Simulation summary

## NaBiO3 (R3c)
DFT-PBE results
mean electron mass: 0.66 electron masses

## MgZnSe2 (R-3m)
vdW-DF-cx results
elastic constant C33: 132.0 GPa
elastic constant C44: 33.68 GPa

## WMoTe4 (P-6m2), -1.6% uniaxial strain along [1-100]
vdW-DF-cx results
calculated smallest direct gap: 0.963 eV

## Ru4GeSi3 (R3), under uniaxial strain of +4.5% in the [0001] direction, other dimensions fixed
DFT-PBEsol results
mean distance to the nearest neighbour: 2.406 Å
shortest distance from Ge to its first shell of neighbours: 2.487 Å
longest distance from Ge to its first shell of neighbours: 3.002 Å

## Sr2GaMnO5F (Pmmm), [100], [001] shear strain component = +1.5%
DFT-HSE06 results
remark: not the ground state
net moment: 0.30 μB per atom

## germanium monotelluride, isolated sheet
DFT-PBEsol results
mean in-plane Young's modulus of the sheet: 51.29 N/m

## ScAlN2 (Cm), (010)-plane biaxial strain: -0.5%
DFT-r2SCAN results
calculated band gap: 3.64 eV

## CdHgZn3Te5 (Cc)
HSE06+D3(BJ) results
calculated band gap: 1.54 eV

## WVSe4 (Cmmm)
DFT-PBE results
calculated band gap: 0.00 eV

## InGaSe2 (P-6m2)
PBE+D3(BJ) results
volume: 26.9 Å³ per atom

## stannic oxide (P3221)
DFT-PBE results
shear modulus (Hill average): 6.60 GPa
Young's modulus (Hill average): 17.36 GPa
elastic constant C11: 20.19 GPa
elastic constant C12: 11.51 GPa
elastic constant C13: 9.83 GPa
measured: SnO2 (P42/mnm): Young's modulus = 263 GPa (298 K); SnO2 (rutile, P42/mnm): shear modulus = 101.67 GPa (298 K, Hill average from single-crystal constants, ultrasonic pulse)

## Hg6SSe5 (Cm)
optB88-vdW results
volume: 30.5 Å³ per atom